DFT results

With DD-PBE0 on HSE06 geometries, we obtain for substitutional Tc on the Al site ($\mathrm{Tc_{Al}}$) in 2H-aluminium nitride (charge -2, spin 2, about Cs symmetry, nucleus: Al with 4 N at 1.82 to 1.91 Å, 3.01 Å from the atom with the most spin, mean of 2 alike) (remark: the isotropic part lacks core polarization) an a$_{iso}$(²⁷Al) of 3.47 MHz and an axial part b of the aluminum-27 hyperfine interaction (A∥ = A$_{iso}$ + 2b) of 0.46 MHz.
Calculations on F on O's site next to Hf on Al's site in alpha-Al2O3 [R-3c] (charge -1, spin 1/2, about C1 symmetry, nucleus: Al with 5 O at 1.81 to 2.05 Å, 2.68 Å from the atom with the most spin) with DFT-HSE06 (remark: the isotropic part lacks core polarization) yield an a$_{iso}$(²⁷Al) of 225 MHz and an axial part b of the aluminum-27 hyperfine interaction (A∥ = A$_{iso}$ + 2b) of 14.2 MHz.